Simulation summary

1. PtNi₂ (space group Immm), -3% uniaxial strain along [100]: DFT-PBEsol calculated bandgap energy 0.00 eV